DFT (LDA) run on AgCuAl2S4 (silver copper aluminum sulfide) (I-42m), substitutional In impurity at the Al site, 1/8 substitution (remark: doubtful: it includes the strain energy of another functional's geometry) finished: substitution energy E_sub = 1.4 eV
PBEsol+DMFT run on Fe4CoSi, (101) film, about 11 Å thick (on the ordered crystal's own axes) finished: maximum PM-phase persistent d-shell moment = 2.728 μB, maximum equal-time d-shell moment = 2.883 μB
rev-vdW-DF2 run on ordered KLiSe0.5Te0.5 (P4mm), neutral Te antisite on the Se site, 48-atom host supercell, chemical potentials taken from the elemental phases (remark: doubtful: it includes the strain energy of another functional's geometry) finished: E_f = 0.4 eV
AM05 run on Mg2YPd4Zn intermetallic (R-3m), neutral Y antisite on the Mg site, 32-atom host supercell, chemical potentials taken from the elemental phases (remark: doubtful: it includes the strain energy of another functional's geometry) finished: E_f = -0.4 eV
DFT-r2SCAN run on ordered Ga0.5Al0.5As0.5Sb0.5 (P-4m2), substitutional C impurity at the As site, 1/8 substitution finished: unit cell dimension a = 4.116 Å, cell parameter along the c axis = 11.75 Å, mean distance between the dopant and its 4 nearest neighbours = 2.046 Å, relative change in volume per atom = -3.858 %
sX-LDA run on InSbTe2(11-20) surface (R3m), 8.6 Å slab finished: electron affinity (EA) = 4.1 eV
DFT-PBEsol run on Y2IrNiAl intermetallic (Imm2), neutral Ir vacancy, 30 atoms per supercell finished: density of states N(E) averaged over approximately EF ± 0.4 eV = 0.791 states/eV per atom
DFT-r2SCAN run on Pt2SnBi intermetallic (Pmmn), (001)-oriented surface, 14.8 Å slab (remark: doubtful) finished: density of states N(E) averaged over approximately EF ± 0.2 eV = 0.431 states/eV per atom
r²SCAN+rVV10 run on Ti3MoCo2Si3 (titanium molybdenum cobalt silicide) (Amm2), (010)-oriented surface, 16.1 Å slab finished: calculated band-gap energy = 0.0 eV
DD-RSH-CAM run on KNaTeBr6 (P312), neutral Br vacancy, 27 atoms per supercell finished: calculated HOMO-LUMO gap = 3.062 eV, net spin magnetization integrated over the cell = 1 μB, largest atomic spin magnetic moment = 0.519 μB
DFT-r2SCAN run on Mo2Rh4CoNi intermetallic (Ima2) finished: density of states N(E) averaged over approximately EF ± 0.4 eV = 0.768 states/eV per atom, DOS spin polarization near EF = -5.77 %, largest atomic spin magnetic moment = 1.641 μB, MoRh2Co–MoRh2Ni mixing energy (Amm2 endmembers as reference) = 4.882 meV/atom
DFT-HSE06 run on MgCd5S6 (magnesium cadmium sulfide) (R3), neutral S vacancy (site 3 of 4), 24 atoms per supercell finished: calculated largest Eg near the Fermi energy = 2.392 eV, calculated HOMO-LUMO gap = 2.392 eV
PET-OMat-S (machine-learned potential) run on Fe3Al5 (P4/mmm) finished: softest optical mode frequency at q = 0 (negative if unstable) = 131.9 cm-1
SevenNet-0+D3(BJ) (machine-learned potential) run on Rb4PbBr6 (rubidium lead bromide) (R-3c), neutral Br vacancy, 44-atom host supercell, chemical potentials taken from the elemental phases finished: E_f = 2.2 eV
r²SCAN+SOC run on Pd4P (palladium phosphide) (I4_1/a), (001)-oriented surface, 11.1 Å slab (remark: doubtful: it includes the strain energy of another functional's geometry) finished: surface energy per unit area = 1.6 J/m2
DFT-r2SCAN run on Sr2LiAg3Al2Se8 (P2) (remark: doubtful: it includes the strain energy of another functional's geometry) finished: formation energy from the elements = -1.1 eV atom⁻¹
HSE12 run on Al2SiS (I-42d) finished: atomic volume = 21 Å^3/atom
DFT-PBEsol run on Pt3Se4Te2, substitutional vanadium impurity at the Pt site (next to 3 Se and 3 Te) in a sheet, 1/9 substitution finished: net spin magnetization integrated over the cell = 1 μB, largest atomic spin magnetic moment = 1.086 μB
DFT-PBEsol run on Ti5Te4 (titanium telluride) (I4/m), substitutional Mn impurity at the Ti site (12-fold site), doped with 10% manganese finished: unit cell dimension a = 10.00 Å, cell parameter along the c axis = 3.680 Å, mean distance between the dopant and its 12 nearest neighbours = 2.866 Å, relative change in volume per atom = -0.965 %
DFT-PBEsol run on ordered Cd0.625Hg0.375Se0.5Te0.5 (Pm) finished: calculated HOMO-LUMO gap = 0.000 eV
PBEsol+DMFT run on MnFe5PdNi3 intermetallic (P4mm), substitutional Mo impurity at the Fe site (site 2 of 5), doped with 20% molybdenum finished: maximum PM-phase persistent d-shell moment = 3.143 μB, maximum equal-time d-shell moment = 3.428 μB
DFT-HSE06 run on Fe5Rh (C2/m) finished: density of states N(E) averaged over approximately EF ± 0.2 eV = 0.367 states/eV per atom, DOS spin polarization near EF = -53.19 %, largest atomic spin magnetic moment = 3.160 μB
MS1 run on GeSiCSn(100) surface (Pmm2), 16.2 Å slab finished: workfunction = 4.8 eV
DFT-HSE06 run on AgCu4 intermetallic (C2/m) finished: calculated band-gap energy = 0.0 eV
r²SCAN+D3(BJ)-ATM run on Hf2Zr2S5Se3 (P3m1), neutral Li interstitial, 36-atom cell, from the pure elements finished: E_f = -1.7 eV
DFT-PBEsol run on Pd2Cu intermetallic (I4/mmm) finished: density of states N(E) averaged over approximately EF ± 0.4 eV = 1.165 states/eV per atom
rVV10 run on stannic sulfide (SnS2) (R-3m), substitutional Ta impurity at the Sn site (site 2 of 2), 1/12 substitution finished: unit cell dimension a = 3.740 Å, cell parameter along the c axis = 52.55 Å, mean distance between the dopant and its 6 nearest neighbours = 2.515 Å, relative change in volume per atom = -0.165 %
MACE-MPA-0 (machine-learned potential) run on MoCoNi intermetallic (P3m1), (11-20)-oriented surface, 6.5 Å slab finished: surface energy per unit area = 2.3 J/m2
BEEF-vdW run on Ca2Rh6B (calcium rhodium boride) (Fm-3m), (111)-oriented surface, 9.3 Å slab finished: workfunction = 4.1 eV
DFT-PBEsol run on BaSrGeS4 (P2_1/m) finished: atomic volume = 26 Å^3/atom
DFT-HSE06 run on BaSnS3 (C2/m) finished: average distance between Sn and its 4 nearest neighbours = 2.398 Å
HSE12s run on TaW2S5Se (Cm), substitutional P impurity at the S site (site 3 of 3), doped with 5% phosphorus finished: density of states N(E) averaged over approximately EF ± 0.4 eV = 0.326 states/eV per atom